1. α-cristobalite SiO2(101) with a single-silanol density of 4.9 nm⁻², gain peak (mostly the O-H stretch of weakly hydrogen-bonded OH bonded to Si) in the infrared difference spectrum (after less before, reacting groups only, field normal to the surface, 20 cm-1 line width) of the step O-MoCl4* + H2O → O-MoCl3(OH)* + HCl (earlier: MoCl5 binds at O-H and loses Cl as HCl), cell area 1.6 nm²: r2SCAN+rVV10 (remark: such values missed their lab check in r2SCAN+rVV10; the product may have lower forms) harmonic wavenumber 3582 cm-1